DFT results

With WC, we obtain for WO3 in P4/nmm (+0.8% biaxial strain in the (001) plane) a lowest optical-branch frequency at the BZ center (negative for an imaginary mode) of -194.9 cm⁻¹.

With PET-OMat-S (machine-learned potential), we obtain for monoclinic ordered CsAl₀.₅Ga₀.₅S₂ in C2, No. 5 (-2.4% isotropic strain within the (001) plane) a V/N of 31.6 Å^3/atom.

With r2SCAN meta-GGA, we obtain for cubic ScCu in Pm3̄m, No. 221 (lattice parameters set to ScAg values) a density of states within about 0.2 eV of the Fermi energy of 0.751 states/eV per atom, an average Fermi velocity of 4.843 10⁵ m/s, a G_Hill of 31.17 GPa, an E_VRH of 75.54 GPa, an elastic stiffness c11 of 85.19 GPa and an elastic stiffness c12 of 22.95 GPa.

Calculations on hexagonal Co₃Cu in P6̄m2, No. 187 with PET-OMat-S (machine-learned potential) yield a formation energy from the elements of 0.07 eV per atom.